compound	space group	theory	remark	ΔE_f [eV per atom]	experiment
samarium indium telluride SmInTe₂	R-3m, no. 166	rMS-RPBEl	doubtful: it includes the strain energy of another functional's geometry	-0.90	-
SnZrSSe3	P21/m	r2SCAN meta-GGA	doubtful: it includes the strain energy of another functional's geometry	-1.00	-
cubic molybdenum monocarbide	-	MS2	-	0.22	MoC (phase not stated): formation enthalpy -28.5 kJ/mol, or -0.148 eV/atom (298.15 K)
magnesium mercury cadmium selenide Mg₂HgCdSe₄	P31m, no. 157	PET-OMat-S+D3(BJ) (machine-learned potential)	-	-0.78	-
Y-Co-Li compound Y₅CoLi₄	P4/mmm, no. 123	r2SCAN meta-GGA	-	0.07	-
Zr-Pd-Ag-Al compound Zr₂PdAg₃Al₂	P3m1, no. 156	HSE06 hybrid DFT	-	-0.35	-
aluminum tin selenide Al₄SnSe₈	R3m, no. 160	r2SCAN meta-GGA	-	-0.83	-
Li2MgHgF6	P4/mmm	r2SCAN+D4	doubtful: it includes the strain energy of another functional's geometry	-2.52	-